Relaxed structures from a DFT study of the etch step (*C)Si(OH)3 + H2O(g) → *CH + Si(OH)4(g) (H2O breaking the last Si-C back bond; once the site has reacted with 2 H2O) on 4H-SiC(0001), with one H on each top Si atom

They can include metastable forms, forms that only their symmetry keeps from distorting, and reference structures, such as a clean host or a free molecule. Many lattices were held, and may come from another functional. Learned potentials proposed many of the starting structures, and made any amorphous part.

A slab (48 C, 30 H, 4 O and 48 Si atoms), relaxed in r2SCAN+rVV10 with the first 36 atoms held:
130
Lattice="10.6518 0 0 -5.3259 9.2248 0 0 0 27.5" pbc="T T F"
H 0 0 6
H 5.326 0 6
H 2.663 1.537 6
H 7.989 1.537 6
H 0 3.075 6
H 5.326 3.075 6
H -2.663 4.612 6
H 2.663 4.612 6
H 0 6.15 6
H 5.326 6.15 6
H -2.663 7.687 6
H 2.663 7.687 6
C 0 0 7.098
C 5.326 0 7.098
C 2.663 1.537 7.098
C 7.989 1.537 7.098
C 0 3.075 7.098
C 5.326 3.075 7.098
C -2.663 4.612 7.098
C 2.663 4.612 7.098
C 0 6.15 7.098
C 5.326 6.15 7.098
C -2.663 7.687 7.098
C 2.663 7.687 7.098
Si 3.551 0 7.729
Si 8.877 0 7.729
Si 0.888 1.537 7.729
Si 6.214 1.537 7.729
Si -1.775 3.075 7.729
Si 3.551 3.075 7.729
Si 0.888 4.612 7.729
Si 6.213 4.612 7.729
Si -1.775 6.15 7.729
Si 3.551 6.15 7.729
Si -4.438 7.687 7.729
Si 0.888 7.687 7.729
C 3.551 0 9.613
C 8.876 0.001 9.613
C 0.887 1.538 9.613
C 6.213 1.537 9.615
C -1.776 3.077 9.62
C 3.551 3.075 9.613
C 0.888 4.612 9.615
C 6.216 4.612 9.62
C -1.776 6.148 9.62
C 3.551 6.15 9.612
C -4.438 7.688 9.614
C 0.887 7.686 9.613
Si -0.001 0.001 10.241
Si 2.663 1.537 10.238
Si 7.988 1.537 10.245
Si 0.001 3.075 10.244
Si 5.326 3.074 10.244
Si 2.664 4.613 10.241
Si 0.001 6.149 10.244
Si 5.325 6.151 10.243
Si -2.663 7.688 10.243
Si 2.663 7.687 10.238
Si 0 9.223 10.242
Si -2.663 4.612 10.262
C -0.002 0.003 12.123
C 2.663 1.537 12.115
C 7.987 1.536 12.125
C 0.002 3.076 12.124
C 5.325 3.072 12.124
C 2.666 4.613 12.122
C 0.002 6.149 12.125
C 5.324 6.152 12.122
C -2.664 7.691 12.122
C 2.663 7.687 12.117
C -0.001 9.222 12.123
C -2.664 4.613 12.167
Si 1.774 0.005 12.753
Si -0.889 1.54 12.759
Si 4.435 1.534 12.754
Si 1.781 3.074 12.751
Si 7.096 3.067 12.775
Si -0.879 4.612 12.774
Si 4.441 4.612 12.758
Si -3.557 6.161 12.766
Si 1.78 6.15 12.754
Si -0.888 7.684 12.76
Si 4.435 7.691 12.753
Si 1.774 9.22 12.754
C 1.768 0.02 14.643
C 4.422 1.518 14.642
C 1.802 3.068 14.639
C 1.798 6.153 14.644
C -3.619 6.269 14.643
C 4.423 7.703 14.643
C 1.77 9.201 14.645
C -0.889 1.54 14.653
C 7.031 2.954 14.654
C -0.749 4.61 14.654
C 4.444 4.61 14.652
C -0.888 7.682 14.655
H 7.515 3.796 15.134
H -1.72 4.603 15.136
H -3.124 5.413 15.083
Si -0.001 0.002 15.263
Si 2.664 1.535 15.26
Si 7.988 1.492 15.273
Si 5.286 3.047 15.282
Si 0.046 3.052 15.269
Si 2.668 4.61 15.259
Si 0.041 6.168 15.28
Si 5.288 6.171 15.265
Si -2.664 7.731 15.269
Si 2.663 7.685 15.262
Si -0.001 9.222 15.26
H 5.331 0.008 16.753
H 2.659 1.538 16.751
H 8.007 1.479 16.767
H 0.066 3.027 16.757
H 5.257 3.05 16.769
H 2.656 4.606 16.75
H 0.048 6.185 16.771
H 5.282 6.169 16.761
H -2.661 7.735 16.763
H 2.664 7.686 16.753
H 5.33 9.216 16.753
O 7.828 4.78 17.437
H 7.305 5.591 17.444
H -0.561 3.768 18.668
H 6.941 2.027 18.804
Si 7.882 4.05 18.911
O -1.324 3.322 19.044
O 6.758 2.903 19.154
O 7.586 5.255 19.963
H 7.295 5.016 20.845

A slab (48 C, 30 H, 4 O and 48 Si atoms), relaxed in r2SCAN+rVV10 with the first 36 atoms held:
130
Lattice="10.6518 0 0 -5.3259 9.2248 0 0 0 27.5" pbc="T T F"
H 0 0 6
H 5.326 0 6
H 2.663 1.537 6
H 7.989 1.537 6
H 0 3.075 6
H 5.326 3.075 6
H -2.663 4.612 6
H 2.663 4.612 6
H 0 6.15 6
H 5.326 6.15 6
H -2.663 7.687 6
H 2.663 7.687 6
C 0 0 7.098
C 5.326 0 7.098
C 2.663 1.537 7.098
C 7.989 1.537 7.098
C 0 3.075 7.098
C 5.326 3.075 7.098
C -2.663 4.612 7.098
C 2.663 4.612 7.098
C 0 6.15 7.098
C 5.326 6.15 7.098
C -2.663 7.687 7.098
C 2.663 7.687 7.098
Si 3.551 0 7.729
Si 8.877 0 7.729
Si 0.888 1.537 7.729
Si 6.214 1.537 7.729
Si -1.775 3.075 7.729
Si 3.551 3.075 7.729
Si 0.888 4.612 7.729
Si 6.213 4.612 7.729
Si -1.775 6.15 7.729
Si 3.551 6.15 7.729
Si -4.438 7.687 7.729
Si 0.888 7.687 7.729
C 8.869 0.012 9.623
C 0.889 1.539 9.603
C 6.214 1.537 9.624
C 3.564 3.074 9.623
C 8.872 3.078 9.628
C 0.89 4.611 9.609
C 6.218 4.611 9.628
C -1.78 6.141 9.626
C 3.551 6.152 9.604
C 0.884 7.684 9.604
C 6.211 7.689 9.609
C -1.776 9.22 9.605
Si -0.001 0.005 10.233
Si 2.665 1.533 10.227
Si 0.002 3.073 10.236
Si 2.668 4.614 10.232
Si 0 6.147 10.237
Si 5.324 6.151 10.237
Si -2.666 7.685 10.239
Si 2.658 7.687 10.227
Si -0.004 9.218 10.233
Si 7.98 1.553 10.272
Si 5.344 3.075 10.272
Si 7.985 4.606 10.285
C -0.003 0.007 12.105
C 2.666 1.528 12.095
C 0.008 3.068 12.106
C 2.669 4.613 12.104
C 0.004 6.147 12.111
C 5.318 6.154 12.108
C -2.669 7.687 12.114
C 2.654 7.686 12.095
C -0.007 9.211 12.107
C 7.975 1.559 12.189
C 5.351 3.074 12.188
C -2.66 4.616 12.216
Si 4.431 1.516 12.738
Si 1.79 3.066 12.722
Si 1.776 6.145 12.737
Si 4.424 7.697 12.723
Si -3.556 9.223 12.74
Si 1.762 9.209 12.74
Si -0.879 1.54 12.76
Si -0.851 4.606 12.769
Si 4.436 4.622 12.757
Si 7.078 6.176 12.778
Si -0.896 7.673 12.752
Si 7.115 3.101 12.921
C -0.884 1.53 14.645
C 4.394 1.469 14.604
C 1.815 3.045 14.587
C -0.733 4.577 14.638
C 4.427 4.613 14.638
C 1.779 6.128 14.625
C -0.906 7.656 14.645
C 4.394 7.708 14.584
C -3.574 9.216 14.626
C 1.741 9.156 14.609
C 6.994 6.262 14.654
C 7.028 2.956 15.043
H -1.755 4.521 14.992
H 7.454 5.35 15.017
Si 2.641 1.506 15.227
Si 2.649 4.588 15.223
Si 2.65 7.655 15.226
Si -0.018 9.193 15.237
Si 5.312 9.199 15.236
Si 8.01 1.376 15.272
Si 0.078 3.025 15.279
Si 5.163 3.01 15.272
Si 0.021 6.144 15.272
Si 5.239 6.192 15.283
Si -2.679 7.705 15.28
H 5.33 0.003 16.731
H 8.193 1.065 16.721
H 2.651 1.521 16.718
H 0.384 2.884 16.721
H 4.806 3.002 16.71
H 2.618 4.575 16.72
H 4.939 6.392 16.716
H 2.653 7.667 16.717
H 5.313 9.168 16.726
H 0.045 6.181 16.761
H -2.65 7.75 16.767
Si 7.333 3.562 16.854
O -1.716 3.71 17.111
O 6.628 4.962 17.23
H 5.908 4.911 17.908
H 7.017 1.624 17.985
O 6.737 2.543 18.019
H -1.414 3.595 18.016
H 3.882 4.332 18.51
H 5.066 3.463 18.954
O 4.712 4.364 19.003

A slab (48 C, 30 H, 4 O and 48 Si atoms), relaxed in r2SCAN+rVV10 with the first 36 atoms held:
130
Lattice="10.6518 0 0 -5.3259 9.2248 0 0 0 27.5" pbc="T T F"
H 0 0 6
H 5.326 0 6
H 2.663 1.537 6
H 7.989 1.537 6
H 0 3.075 6
H 5.326 3.075 6
H -2.663 4.612 6
H 2.663 4.612 6
H 0 6.15 6
H 5.326 6.15 6
H -2.663 7.687 6
H 2.663 7.687 6
C 0 0 7.098
C 5.326 0 7.098
C 2.663 1.537 7.098
C 7.989 1.537 7.098
C 0 3.075 7.098
C 5.326 3.075 7.098
C -2.663 4.612 7.098
C 2.663 4.612 7.098
C 0 6.15 7.098
C 5.326 6.15 7.098
C -2.663 7.687 7.098
C 2.663 7.687 7.098
Si 3.551 0 7.729
Si 8.877 0 7.729
Si 0.888 1.537 7.729
Si 6.214 1.537 7.729
Si -1.775 3.075 7.729
Si 3.551 3.075 7.729
Si 0.888 4.612 7.729
Si 6.213 4.612 7.729
Si -1.775 6.15 7.729
Si 3.551 6.15 7.729
Si -4.438 7.687 7.729
Si 0.888 7.687 7.729
C 8.87 0.012 9.623
C 0.89 1.539 9.603
C 6.214 1.538 9.624
C 3.564 3.074 9.623
C 8.872 3.078 9.628
C 0.89 4.611 9.608
C 6.218 4.611 9.628
C -1.78 6.141 9.625
C 3.551 6.152 9.605
C 0.884 7.685 9.604
C 6.211 7.688 9.609
C -1.776 9.22 9.606
Si -0.001 0.005 10.232
Si 2.666 1.534 10.229
Si 0.003 3.073 10.236
Si 2.668 4.613 10.232
Si 0 6.147 10.236
Si 5.324 6.151 10.238
Si -2.666 7.684 10.239
Si 2.658 7.688 10.227
Si -0.004 9.219 10.235
Si 7.979 1.553 10.273
Si 5.344 3.074 10.273
Si 7.985 4.606 10.284
C -0.002 0.007 12.103
C 2.667 1.528 12.097
C 0.01 3.069 12.105
C 2.669 4.612 12.103
C 0.004 6.147 12.109
C 5.319 6.154 12.11
C -2.669 7.686 12.116
C 2.653 7.687 12.095
C -0.007 9.213 12.11
C 7.975 1.56 12.189
C 5.351 3.074 12.189
C -2.66 4.615 12.214
Si 4.431 1.518 12.746
Si 1.79 3.067 12.725
Si 1.777 6.145 12.735
Si -0.895 7.674 12.749
Si 4.424 7.698 12.72
Si -3.555 9.223 12.739
Si 1.762 9.211 12.744
Si -0.878 1.541 12.757
Si -0.852 4.606 12.767
Si 4.435 4.621 12.757
Si 7.08 6.171 12.778
Si 7.116 3.102 12.928
C -0.881 1.532 14.635
C 4.393 1.471 14.615
C 1.815 3.045 14.59
C -0.736 4.577 14.634
C 4.426 4.613 14.634
C 1.781 6.129 14.621
C -0.906 7.656 14.642
C 4.392 7.712 14.584
C -3.574 9.215 14.626
C 1.741 9.159 14.616
C 6.996 6.253 14.66
H -1.752 4.514 15.004
H 7.448 5.336 15.025
C 7.027 2.958 15.054
Si 2.639 1.508 15.235
Si 2.648 4.589 15.232
Si 2.648 7.655 15.227
Si -0.019 9.193 15.246
Si 5.311 9.205 15.234
Si 8.016 1.38 15.275
Si 0.077 3.028 15.279
Si 5.166 3.012 15.284
Si 0.023 6.142 15.257
Si 5.233 6.195 15.26
Si -2.678 7.704 15.267
H 8.248 1.08 16.715
H 2.64 1.515 16.724
H 0.333 2.897 16.727
H 4.807 3.041 16.724
H 2.624 4.585 16.724
H 0.055 6.182 16.748
H 4.972 6.376 16.706
H 2.656 7.66 16.719
H -0.009 9.203 16.738
H 5.315 9.168 16.724
H -2.65 7.748 16.76
Si 7.337 3.524 16.9
O -1.752 3.787 17.183
O 6.6 4.921 17.359
H 5.758 4.81 17.813
H -1.559 4.477 17.864
O 6.698 2.445 17.961
H 7.232 1.671 18.159
H -2.648 6.054 18.478
H -1.231 6.628 18.619
O -1.779 5.876 18.869

A slab (48 C, 30 H, 4 O and 48 Si atoms), relaxed in r2SCAN+rVV10 with the first 36 atoms held:
130
Lattice="10.6518 0 0 -5.3259 9.2248 0 0 0 27.5" pbc="T T F"
H 0 0 6
H 5.326 0 6
H 2.663 1.537 6
H 7.989 1.537 6
H 0 3.075 6
H 5.326 3.075 6
H -2.663 4.612 6
H 2.663 4.612 6
H 0 6.15 6
H 5.326 6.15 6
H -2.663 7.687 6
H 2.663 7.687 6
C 0 0 7.098
C 5.326 0 7.098
C 2.663 1.537 7.098
C 7.989 1.537 7.098
C 0 3.075 7.098
C 5.326 3.075 7.098
C -2.663 4.612 7.098
C 2.663 4.612 7.098
C 0 6.15 7.098
C 5.326 6.15 7.098
C -2.663 7.687 7.098
C 2.663 7.687 7.098
Si 3.551 0 7.729
Si 8.877 0 7.729
Si 0.888 1.537 7.729
Si 6.214 1.537 7.729
Si -1.775 3.075 7.729
Si 3.551 3.075 7.729
Si 0.888 4.612 7.729
Si 6.213 4.612 7.729
Si -1.775 6.15 7.729
Si 3.551 6.15 7.729
Si -4.438 7.687 7.729
Si 0.888 7.687 7.729
C 8.87 0.012 9.623
C 0.89 1.539 9.603
C 6.214 1.537 9.624
C 3.564 3.074 9.623
C 8.872 3.078 9.628
C 0.89 4.611 9.608
C 6.218 4.611 9.628
C -1.78 6.141 9.625
C 3.551 6.152 9.605
C 0.884 7.686 9.604
C 6.211 7.689 9.609
C -1.776 9.22 9.606
Si 0 0.005 10.233
Si 2.665 1.533 10.229
Si 0.003 3.073 10.235
Si 2.667 4.613 10.232
Si 0 6.148 10.236
Si 5.324 6.152 10.238
Si -2.666 7.685 10.239
Si 2.658 7.688 10.228
Si -0.004 9.219 10.235
Si 7.98 1.553 10.272
Si 5.344 3.074 10.272
Si 7.985 4.606 10.284
C -0.002 0.007 12.105
C 2.666 1.528 12.097
C 0.01 3.069 12.104
C 2.668 4.613 12.103
C 0.004 6.148 12.109
C 5.319 6.155 12.11
C -2.669 7.686 12.116
C 2.653 7.687 12.096
C -0.007 9.213 12.11
C 7.975 1.56 12.189
C 5.351 3.074 12.188
C -2.66 4.616 12.212
Si 4.431 1.518 12.745
Si 1.79 3.067 12.725
Si 1.776 6.145 12.737
Si 4.424 7.699 12.72
Si -3.555 9.223 12.741
Si 1.762 9.21 12.743
Si -0.878 1.542 12.758
Si -0.85 4.606 12.766
Si 4.434 4.62 12.754
Si 7.082 6.172 12.777
Si -0.895 7.674 12.753
Si 7.116 3.103 12.921
C -0.882 1.533 14.637
C 4.393 1.471 14.615
C 1.815 3.046 14.589
C -0.734 4.577 14.63
C 4.425 4.613 14.63
C 1.778 6.129 14.622
C -0.906 7.657 14.645
C 4.391 7.712 14.586
C -3.573 9.215 14.627
C 1.741 9.16 14.614
C 6.998 6.253 14.657
H -1.751 4.514 14.997
H 7.45 5.337 15.027
C 7.024 2.958 15.064
Si 2.639 1.508 15.235
Si 2.648 4.59 15.23
Si 5.234 6.195 15.249
Si 2.646 7.655 15.228
Si -0.019 9.193 15.246
Si 5.312 9.206 15.236
Si 8.015 1.38 15.274
Si 0.077 3.03 15.278
Si 5.163 3.013 15.282
Si 0.02 6.141 15.27
Si -2.678 7.703 15.277
H 8.238 1.073 16.716
H 2.642 1.517 16.724
H 0.342 2.895 16.725
H 4.807 3.051 16.725
H 2.629 4.585 16.722
H 4.986 6.355 16.701
H 2.656 7.663 16.719
H 0.001 9.216 16.738
H 5.31 9.173 16.726
H 0.041 6.177 16.758
H -2.653 7.738 16.767
Si 7.341 3.526 16.903
O -1.741 3.798 17.148
O 6.636 4.924 17.414
H 5.731 4.848 17.733
H -1.526 4.355 17.929
H 7.073 1.571 17.995
O 6.724 2.465 17.995
H -2.68 5.79 18.705
O -1.793 5.676 19.084
H -1.941 5.44 20.005

A slab (48 C, 30 H, 4 O and 48 Si atoms), relaxed in r2SCAN+rVV10 with the first 36 atoms held:
130
Lattice="10.6518 0 0 -5.3259 9.2248 0 0 0 27.5" pbc="T T F"
H 0 0 6
H 5.326 0 6
H 2.663 1.537 6
H 7.989 1.537 6
H 0 3.075 6
H 5.326 3.075 6
H -2.663 4.612 6
H 2.663 4.612 6
H 0 6.15 6
H 5.326 6.15 6
H -2.663 7.687 6
H 2.663 7.687 6
C 0 0 7.098
C 5.326 0 7.098
C 2.663 1.537 7.098
C 7.989 1.537 7.098
C 0 3.075 7.098
C 5.326 3.075 7.098
C -2.663 4.612 7.098
C 2.663 4.612 7.098
C 0 6.15 7.098
C 5.326 6.15 7.098
C -2.663 7.687 7.098
C 2.663 7.687 7.098
Si 3.551 0 7.729
Si 8.877 0 7.729
Si 0.888 1.537 7.729
Si 6.214 1.537 7.729
Si -1.775 3.075 7.729
Si 3.551 3.075 7.729
Si 0.888 4.612 7.729
Si 6.213 4.612 7.729
Si -1.775 6.15 7.729
Si 3.551 6.15 7.729
Si -4.438 7.687 7.729
Si 0.888 7.687 7.729
C 8.87 0.012 9.623
C 0.89 1.539 9.604
C 6.214 1.538 9.624
C 3.564 3.074 9.623
C 8.872 3.078 9.628
C 0.89 4.611 9.608
C 6.218 4.611 9.628
C -1.781 6.141 9.626
C 3.551 6.152 9.605
C 0.884 7.685 9.604
C 6.211 7.689 9.609
C -1.776 9.22 9.606
Si -0.001 0.006 10.232
Si 2.665 1.534 10.229
Si 0.003 3.073 10.236
Si 2.667 4.613 10.232
Si 0 6.147 10.236
Si 5.324 6.151 10.237
Si -2.666 7.685 10.239
Si 2.658 7.688 10.227
Si -0.004 9.219 10.235
Si 7.979 1.553 10.273
Si 5.344 3.074 10.273
Si 7.985 4.606 10.285
C -0.002 0.007 12.104
C 2.666 1.528 12.097
C 0.009 3.07 12.105
C 2.668 4.612 12.103
C 0.004 6.147 12.11
C 5.319 6.155 12.11
C -2.669 7.686 12.116
C 2.654 7.687 12.096
C -0.007 9.213 12.109
C 7.975 1.56 12.19
C 5.351 3.074 12.189
C -2.66 4.615 12.214
Si 4.431 1.518 12.745
Si 1.79 3.067 12.725
Si 1.777 6.145 12.735
Si -0.895 7.674 12.749
Si 4.424 7.699 12.721
Si -3.556 9.223 12.739
Si 1.762 9.211 12.744
Si -0.878 1.542 12.758
Si -0.853 4.605 12.768
Si 4.434 4.621 12.755
Si 7.08 6.171 12.777
Si 7.116 3.102 12.928
C -0.881 1.533 14.636
C 4.393 1.471 14.615
C 1.815 3.046 14.59
C -0.736 4.577 14.636
C 4.426 4.613 14.632
C 1.78 6.129 14.62
C -0.906 7.656 14.642
C 4.391 7.713 14.585
C -3.573 9.215 14.627
C 1.741 9.159 14.615
C 6.997 6.253 14.659
H -1.752 4.513 15.007
H 7.447 5.335 15.027
C 7.026 2.956 15.054
Si 2.639 1.508 15.234
Si 2.649 4.59 15.231
Si 2.647 7.656 15.227
Si -0.019 9.194 15.245
Si 5.311 9.206 15.236
Si 8.016 1.378 15.275
Si 0.077 3.027 15.28
Si 5.164 3.013 15.281
Si 0.023 6.143 15.257
Si 5.233 6.195 15.257
Si -2.677 7.703 15.267
H 8.248 1.075 16.714
H 2.643 1.516 16.723
H 0.337 2.897 16.727
H 4.806 3.046 16.721
H 2.625 4.586 16.722
H 0.055 6.185 16.748
H 4.977 6.37 16.705
H 2.651 7.659 16.718
H -0.007 9.204 16.737
H 5.315 9.173 16.726
H -2.647 7.744 16.761
Si 7.333 3.516 16.9
O -1.754 3.762 17.185
O 6.609 4.917 17.369
H 5.755 4.814 17.799
H -1.554 4.445 17.872
O 6.687 2.434 17.956
H 7.226 1.665 18.158
H -2.637 6 18.522
H -1.22 6.582 18.58
O -1.751 5.837 18.881
